BaTe<sub>3</sub> (#113) | r²SCAN | net magnetic moment μ: 0.00 μB/atom
Ca<sub>3</sub>ZnO (#221) | r²SCAN+rVV10 | net magnetic moment μ: 0.00 μB/atom
Ca<sub>4</sub>HfN<sub>4</sub> (#2) | HSE06+D3 | net magnetic moment μ: 0.00 μB/atom
Ag<sub>2</sub>SnTeS<sub>2</sub> (#44) | r²SCAN | net magnetic moment μ: 0.00 μB/atom